Q: What does vdW-DF3-opt1 give for V6RhGa (space group Pm-3)?
A: The formation energy per atom is -0.28 eV per atom.

Q: What does r2SCAN+D3(BJ) give for Mg2In2S3Te2 (space group P-3m1)?
A: The formation energy per atom is -1.01 eV per atom.

Task: estimate the r²SCAN result for SnSi2 (space group I-4m2) (-1% biaxial strain in the (001) plane).
Answer: E_strain 2.047 meV atom⁻¹ and mean biaxial stress (tension positive) -1.352 GPa

Q: What does PET-OMAD-S (machine-learned potential) give for trigonal CaSr2Se3 (space group P-3m1)?
A: The C44 is 36.85 GPa, the VRH Poisson's ratio is 0.241, the polycrystalline longitudinal sound velocity is 4.338 km s⁻¹, the transverse wave speed cT in a polycrystalline solid is 2.533 km s⁻¹ and the Debye temperature from elastic constants is 274.7 K.

Task: estimate the HSE06+D3(BJ) result for InGaSTe (space group P-3m1) (-1.5% biaxial strain in the (0001) plane, other dimensions held).
Answer: calculated minimum direct band gap 0.399 eV, E_strain 3.954 meV atom⁻¹ and mean biaxial stress (tension positive) -1.648 GPa

Task: estimate the SCAN0 result for tetragonal HfMgN2 (space group I4_1/amd) ([100] axis strained uniaxially by +2.4%).
Answer: calculated minimum direct band gap 2.670 eV

Task: estimate the SevenNet-0 (machine-learned potential) result for tetragonal AlPt2MgSc (space group I-4m2) (remark: without LO-TO splitting).
Answer: ω_max(Γ) 375 1/cm

Q: What does MACE-MPA-0 (machine-learned potential) give for tetragonal CuLaCa2Ba (space group P4/mmm)?
A: The bulk elastic modulus is 21 GPa.